Cr2FeIr (Immm, No. 71), Ir-193 Mossbauer data by DFT-r2SCAN → Ir Mössbauer ΔEQ 0.87 mm/s, main component Vzz of the EFG tensor at Ir 5.19 ×10²¹ V/m², EFG asymmetry (Ir) 0.74
Ag2ZnSnTe4 (I-4, No. 82) by r2SCAN+rVV10 and r2SCAN → h⁺ polaron eff. mass 0.24 m_e
Pd2PtAu (R3m), 197Au Mössbauer spectrum by DFT-r2SCAN → Au Mössbauer ΔEQ 0.24 mm/s, main component Vzz of the EFG tensor at Au 2.22 ×10²¹ V/m², EFG asymmetry (Au) 0.00
film of Pt3Sn(111) on Si3N4(10−10) (α-silicon nitride type) by r2SCAN+rVV10 with HSE06 band edges → n-SBH 4.60 eV
KRuIO6 (P312, No. 149) by r2SCAN shifted to the HSE06 gap → 589 nm absorption coefficient due to k-conserving transitions 20 per μm
Hf2Co3Al (P6_3/mmc, No. 194) by DFT-r2SCAN → universal elastic anisotropy index 1.5
Ti3NbIr (P-1, No. 2) by DFT-r2SCAN → Ir quadrupolar coupling magnitude 248 MHz, highest zero-field quadrupole resonance frequency of the Ir nuclei 126 MHz
Rb3ThPu2Se6 (C2/m, No. 12) by DFT-HSE06 → calculated energy gap 0.44 eV
CsTlIrF6 (P312, No. 149) by DFT-r2SCAN → main component Vzz of the EFG tensor at Cs 0.26 ×10²¹ V/m², Cs quadrupolar coupling magnitude 0.021 MHz, highest zero-field quadrupole resonance frequency of the Cs nuclei 0.005 MHz
P-3m1 Co2AlSi2(01-11) on Ima2 Ba2In2O5(100) by r2SCAN+rVV10 → interfacial dipole energy 0.07 eV
KNbO3(100) grown on Ag2ZnSnS4(001) by r2SCAN+rVV10 with HSE06 band edges → hole barrier from KNbO3 into Ag2ZnSnS4 -1.80 eV, electron barrier from Ag2ZnSnS4 into KNbO3 0.16 eV
La2Y3Au2 (C2/m, No. 12), Au-197 Mossbauer data by DFT-r2SCAN → Au Mössbauer ΔEQ 2.71 mm/s, main component Vzz of the EFG tensor at Au 24.4 ×10²¹ V/m², EFG asymmetry (Au) 0.53
CaHfTaIr2 (I-4m2, No. 119), Ir-193 Mossbauer data by DFT-r2SCAN → Ir Mössbauer ΔEQ -3.79 mm/s, main component Vzz of the EFG tensor at Ir -24.2 ×10²¹ V/m², EFG asymmetry (Ir) 0.31
BaLaAuTe2Se (Cmcm, No. 63) by HSE06 + spin-orbit coupling → S (undoped, 600 K) 85 uV/K, S (undoped, 900 K) 2 uV/K
CaO2 (I4/mmm), electrons by HSE06 + spin-orbit coupling → Seebeck coefficient at 900 K and a carrier concentration of 1e+18 cm⁻³ -738 uV/K, Seebeck coefficient at 900 K and a carrier concentration of 1e+19 cm⁻³ -541 uV/K, Seebeck coefficient at 900 K and a carrier concentration of 1e+20 cm⁻³ -352 uV/K, Seebeck coefficient at 900 K and a carrier concentration of 1e+21 cm⁻³ -204 uV/K
rhombohedral LaAlO3(01-12) deposited on Ta3I7(001) by r2SCAN+rVV10 → interfacial work of separation 0.27 J/m2, interfacial dipole energy -0.86 eV